Computed values

According to HSE06 on r²SCAN geometries, an O atom (bonded to 1 Ga and 2 Zn at 1.86 to 1.90 Å) in InGaZnO4 (amorphous, quench rate = 3 K/ps) (pristine, quenched model 4) (remark: such values missed their lab check; a learned potential made the glass) has a ¹⁷O quadrupolar coupling constant C_Q of 4.16 MHz.